ordered Hf0.25Zr0.5Ti0.25O2 (Pm) by PBE => distance from zirconium to the closest atom in its first coordination shell 2.060 angstrom, maximum first-shell Zr–neighbour separation r_max 2.332 angstrom
BiInCu4 (P-6m2) by PET-OMat-S (machine-learned potential) => lowest q = 0 optical phonon frequency ν_opt (minus sign if imaginary) -51.64 cm-1
ZnCuO2 (P3m1) by RPBE => lowest q = 0 optical phonon frequency ν_opt (minus sign if imaginary) 81.37 cm-1
AgLiTaNbO6 (R3) by PBE => ΔHf -2.29 eV per atom
Sn2PbBaO6 (P4/mmm) by MACE-MPA-0 (machine-learned potential) (remark: without LO-TO splitting) => top zone-centre optical mode 699 cm-1
K4OI2 (I4/mmm), -1% isotropic strain within the (100) plane by PBE (remark: doubtful: the differences between the cells may be largely numerical noise or rounding) => electron effective mass m* 0.34 m₀
ordered Hf0.4Ti0.6N (C2/m) by r2SCAN => theoretical energy band gap 0.00 eV
BiRu2LaO6 (R32) by CHGNet 0.3.0 (machine-learned potential) (remark: without LO-TO splitting) => top zone-centre optical mode 389 cm-1
zinc-blende GaAs (F-43m), +6.75% shear strain between [110] and [001] by PBEsol => lowest q = 0 optical phonon frequency ν_opt (minus sign if imaginary) 257.6 cm-1
Bi2LaO4Cl (P4/mmm), at the lattice parameters of YBi2O4Cl by PBEsol => mean nearest-neighbor separation 2.374 angstrom, mean bond length between the La site and its 8 nearest neighbours 2.445 angstrom
Ni2IrFe (Pmm2), at 12 GPa by PBE => cell parameter a 3.563 angstrom, lattice parameter b 3.626 angstrom, cell length c 7.167 angstrom, density 13.11 g/cm³, mean nearest-neighbor separation 2.487 angstrom, distance from iridium to the closest atom in its first coordination shell 2.523 angstrom
ordered In0.25Ga0.75Te (P3m1) by rev-vdW-DF2 => theoretical direct gap Eg,dir 0.345 eV